Formula	Space group	Case	Method	Mean density of states in a window of roughly ±0.2 eV centred on EF [states/eV per atom]
cobalt digermanide	I4/mcm	-	LAK	0.374
Ga4NP2Sb	P3m1	+2% uniaxial strain along [1-100], other dimensions held	vdW-DF2	0.112
NiPdW	Cmcm	-	r2SCAN-L	0.671
ordered Si2.5Ge1.5C	R3m	pressurized to 2 GPa	r2SCAN	0.115